formula, symmetry, system, method, remark, result
diffusion of the pair of substitutional P and a vacancy on Ti sites along the (113) twin boundary in C54 TiSi2, -, a < b < c, GGA-PBEsol, not checked against measurements; a path might leave an antisite behind; may depend on the cell's width; a lower path may exist, in-plane hopping barrier perpendicular to [1-10] 4.90 eV
amorphous Ta2O5 surface with OH at an areal density of 4.7 nm⁻², -, "C atom (bonded to 3 H and O) of intact adsorbed MeOH, adsorbate coverage of 0.79 per nm²", PBEsol ΔSCF on r2SCAN+rVV10 geometries, "not checked against measurements; one small patch, and a learned potential made the glass; the surface is metastable, as it has a lower form", C 1s CLS (reference: C bonded to 3 H and O in gas-phase MeOH) -0.98 eV
an antiparallel bilayer of MgBr2 midway between AbC AcB and AbC BaC stacking, -, "sites lettered from the bottom, anions in capitals", LDA, not checked against measurements, total energy relative to the AbC AcB stacking 10.23 meV per unit cell; d_int (distance between the layers' facing atomic planes) 3.259 Å
Ru(cyclo[CH2CHCHCHCHCH])* → Ru* + cyclo[CH2CHCHCHCHCH]* on Ru(10-15) with 11.8 O/nm² preadsorbed, -, in-plane cell area 1.35 nm², harmonic transition-state theory on optB88-vdW//rev-vdW-DF2, "the same calculation in rev-vdW-DF2 missed its lab check on clean surfaces' barriers; the layer rearranges into a higher form than its reference, and a lower one may exist; the barrier may be too high, as the path starts above the reactants' lowest state; the search may have missed a lower arrangement of the layer; a lower path may have been missed; only an estimate, as no saddle converged", log10 of the forward rate coefficient in s⁻¹ at 200 °C -3.4; log10 of the forward rate coefficient in s⁻¹ at 300 °C -0.6; log10 of the forward rate coefficient in s⁻¹ at 400 °C 1.4
reaction ZrCpCl3* → ZrCl3* + (Cp)* on Si-terminated ZrSi2(021) (axes c < a < b), -, -, r2SCAN+rVV10//rev-vdW-DF2, this method puts whole depositions too far uphill, "reaction energy E_rxn, non-interacting separate adsorbates 0.01 eV"
amorphous indium-gallium oxide (1:5 In:Ga), -, "In atom (neighbours O at 2.07, 2.12, 2.13, 2.15 and 2.19 Å; nearest metal Ga at 3.05 Å; 4.55 Å from the defect) at an O vacancy (charge +1; the missing O was bonded to 3 Ga; nearest metals Ga at 1.9 Å, Ga at 2.0 Å, Ga at 2.4 Å, Ga at 2.9 Å and In at 3.7 Å)", HSE06 on r2SCAN geometries, a learned potential made the glass; this form is never the stable one in HSE06, site-projected s spin magnetisation (PAW sphere) 0.002 electrons; p-orbital spin population in the atom's PAW sphere 0.001 electrons; local d spin magnetization in the PAW sphere 0.001 electrons
amorphous Ga-Zn oxide (Ga:Zn = 1:5), -, "Zn atom (neighbours O at 1.95, 1.96 and 1.97 Å; nearest metal Ga at 2.68 Å; 4.86 Å from the defect) at an O vacancy holding one H (charge 0; as H on metal; the missing O was bonded to 1 Ga and 2 Zn; nearest metals Zn at 1.8 Å, Zn at 2.1 Å, Zn at 2.7 Å, Ga at 2.7 Å and Zn at 2.8 Å)", r²SCAN, not checked against measurements; a learned potential made the glass; the isotropic part lacks core polarization; this form is never the stable one in HSE06, isotropic part of the ⁶⁷Zn hyperfine interaction 259 MHz; principal ⁶⁷Zn hyperfine coupling constant of smallest magnitude 249 MHz; ⁶⁷Zn hyperfine tensor eigenvalue of second-largest magnitude 250 MHz; largest-magnitude ⁶⁷Zn A-tensor principal component 279 MHz
corundum-type gallium sesquioxide, -, carbon incorporated on the oxygen sublattice, DD-RSH-CAM, an unsure finite-size correction; the host's gap may be too wide, (6+/4+) level relative to the valence band maximum 3.24 eV; (6+/4+) level's depth below the conduction band minimum 2.66 eV
Q³ α-cristobalite SiO2(101) surface (4.9 SiOH nm⁻²), -, "loss peak (mostly the O-H stretch of OH bonded to Hf; the lower in wavenumber of 2 such) in the infrared difference spectrum (after less before, reacting groups only, field normal to the surface, 20 cm-1 line width) of the step Hf-O-H* + InMe3 → Hf-O-InMe2* + CH4 (earlier: HfCl4 binds at O-H and loses Cl as HCl, then H2O replaces the grafted group's Cl with OH, releasing HCl (three times)), in-plane cell area of 1.6 nm²", r2SCAN+rVV10, not checked against measurements; the product may have lower forms, "magnitude of the negative IR difference peak per cell, as the intensity of one line of equal height 19 km/mol"
ZnTe, F-43m, interstitial Ag, DD-RSH-CAM, "a lower state may be missing; the guest may have taken a host atom's site; spin-orbit coupling matters here, and is left out; less sure for a partly filled d or f shell; this method missed its lab check", (1+/1-) level relative to the valence band maximum 2.32 eV; (1+/1-) level's depth below the conduction band minimum 0.49 eV
V_N–F complex near the pseudomorphic Al0.25Ga0.75N/GaN(0001) interface, -, "1.6 Å into the Al0.25Ga0.75N from interface 2, the N face, (000-1), of GaN against Al0.25Ga0.75N", r²SCAN, one site in one model; not checked against measurements, "passivation reaction energy Er (products minus reactants) using F2 molecules as the reference, with the Fermi level halfway between the GaN band edges -4.68 eV; passivation reaction energy (negative if exothermic) from HF, releasing 1/2 H2, Fermi level at mid-gap of GaN -1.86 eV"
Sn (elemental tin), "I4_1/amd, no. 141", "tI4 β-Sn-type structure, tension along [100] under uniaxial stress", r²SCAN, not checked against measurements; the functionals may not fail in the same way; the crystal gives way abruptly, engineering tensile strain at peak stress 4.7 %
hexagonal lanthanum sesquioxide, "P-3m1, no. 164", "nitrogen incorporated on the oxygen sublattice adjacent to hafnium incorporated on the lanthanum sublattice, charge +1, spin 1/2, on the O site with 6 La at a mean 2.73 Å, about C1 symmetry, nucleus: La with 6 O at 2.36 to 2.77 Å and 1 N at 2.65 Å, 2.65 Å from the atom with the most spin", HSE, this charge is never the stable one; the isotropic part lacks core polarization, smallest-magnitude principal value of the HFC tensor A(¹³⁹La) 102 MHz; principal ¹³⁹La hyperfine coupling of second-largest magnitude 103 MHz; largest-magnitude principal value of the ¹³⁹La hyperfine tensor 223 MHz
In2O3 with an amorphous structure, -, "In atom (bonded to 5 O; 3.40 Å from the defect) at interstitial H (charge -1; as a hydroxyl; nearest metals In at 2.5 Å, In at 2.6 Å, In at 2.8 Å, In at 2.8 Å and In at 3.0 Å)", r²SCAN, "such values missed their lab check, which had only other elements; a learned potential made the glass; it may ionize in a larger cell; metals trap two of the electrons, and in HSE06 such forms are almost never as stable as charge +1; includes a lasting rearrangement of the glass", ¹¹⁵In NMR quadrupolar coupling parameter C_Q 145 MHz; quadrupole asymmetry parameter η 0.26
alpha-aluminum(III) oxide, -, "hydrogen in an interstitial position adjacent to magnesium incorporated on the aluminum sublattice, total magnetization (μB): 2 for q = +2, 1 for q = +1", r²SCAN, it has rearranged away from the named sites; one charge is never the lowest (negative U); one charge would lose its carrier to a band, "ΔQ (+2/+1) 1.13 amu^½ Å; largest atom displacement on changing charge state, +2/+1 0.10 Å"
ZrSiO4 (zirconium(IV) silicate), "I4_1/amd, no. 141", "zirconium vacancy adjacent to fluorine incorporated on the oxygen sublattice, defect charge of -3", r²SCAN, "such values missed their lab check, which had only other elements", "defect-induced change in the 3d binding energy of one zirconium atom 2.9 Å from the center of the defect (initial-state model, relative to the perfect crystal) -0.73 eV"